{"compound": "aqueous [Ge(C6H4O2)(OH)3]⁻", "system": "trigonal bipyramidal, singlet, ligand bound by 2 phenolic O; ligand, in any protonation state: catecholate", "method": "B3LYP-D4/C-PCM with no outer waters", "shortest bond length from Ge to the ligand's phenolic O [Å]": 1.870, "longest bond length from Ge to the ligand's phenolic O [Å]": 1.947, "shortest bond length from Ge to hydroxide [Å]": 1.811, "longest bond length from Ge to hydroxide [Å]": 1.851}